{"compound": "gas-phase reaction Si5H12 + H2O → Si(SiH3)3(OH) + SiH4", "method": "CCSD(T)//PBE0-D3(BJ)", "remark": "not checked against measurements", "reaction enthalpy change, ΔH_rxn (298 K) [kJ/mol]": -44.7}
{"compound": "gas-phase reaction Mg(OMe)2 + NH3 → Mg(NH2)(OMe) + MeOH", "method": "ωB97M-V//PBE0-D3(BJ)", "remark": "not checked against measurements", "reaction enthalpy change, ΔH_rxn (298 K) [kJ/mol]": 56.3, "free energy change ΔG for the reaction at 298 K, 1 bar [kJ/mol]": 52, "free energy change ΔG for the reaction at 500 K, 1 bar [kJ/mol]": 47, "free energy change ΔG for the reaction at 700 K, 1 bar [kJ/mol]": 41}
{"compound": "gas-phase reaction Sc(dmap)3 + H2O → Sc(OH)(dmap)2 + Hdmap", "system": "dmap: 1-dimethylamino-2-propoxo", "method": "ωB97M(2)//PBE0-D3(BJ)", "remark": "not checked against measurements", "reaction enthalpy change, ΔH_rxn (298 K) [kJ/mol]": 12.9}
{"compound": "gas-phase reaction SeEt2 → SeHEt + C2H4", "method": "PBE0-D3(BJ)", "remark": "not checked against measurements", "reaction enthalpy change, ΔH_rxn (298 K) [kJ/mol]": 107.5, "reaction entropy at 298 K and 1 bar [J/(mol K)]": 166}
{"compound": "gas-phase reaction cyclo[CH(CH3)CH2CH2CH2CH2CH2] → cyclo[C(CH3)CH2CH2CH2CH2CH2] + H", "method": "ωB97M(2)//PBE0-D3(BJ)", "remark": "not checked against measurements", "molar enthalpy of reaction at 298 K [kJ/mol]": 408.6}
{"compound": "metathesis reaction MoOCl4 + Al(C2H5)3 → MoO(C2H5)Cl3 + Al(C2H5)2Cl in the gas phase", "method": "ωB97M-V//ωB97X-D3(BJ)", "remark": "not checked against measurements", "enthalpy change from reactants to products at 298 K [kJ/mol]": -114.1, "ΔG_rxn (100 °C, 1 bar) [kJ/mol]": -116.4, "ΔG_rxn (200 °C, 1 bar) [kJ/mol]": -117.4, "ΔG_rxn (300 °C, 1 bar) [kJ/mol]": -118.4, "ΔG_rxn (400 °C, 1 bar) [kJ/mol]": -119.5}
{"compound": "metathesis reaction Ga(CH3)3 + Al(CH3)2Cl → Ga(CH3)2Cl + Al(CH3)3 in the gas phase", "method": "CCSD(T)//ωB97X-D3(BJ)", "remark": "not checked against measurements", "enthalpy change from reactants to products at 298 K [kJ/mol]": 26.5}
{"compound": "gas-phase reaction ZrBr3 → ZrBr2 + Br", "method": "optB88-vdW//PBE0-D3(BJ)", "remark": "not checked against measurements; a ground state's spin is unsure", "molar enthalpy of reaction at 298 K [kJ/mol]": 446.0}